Computed values

Crystal & Symmetry & System & Method & Remark & p contribution to the site's PAW-sphere spin magnetisation [electrons] \\
\hline
HfO2 & Pca21 & C on O's site, charge +3, spin 1/2, on the O site with 4 Hf at a mean 2.18 Å, about C1 symmetry, nucleus: O with 1 C at 1.39 Å and 3 Hf at 2.18 to 2.32 Å, 1.39 Å from the atom with the most spin & HSE06 & the electron may be partly the host's own & 0.055 \\
wurtzite GaN & P63mc & N on Ga's site, charge +3, spin 1/2, about Cs symmetry, nucleus: N with 4 Ga at 1.93 to 1.96 Å, 2.98 Å from the atom with the most spin, mean of 2 alike & HSE06 & - & 0.030 \\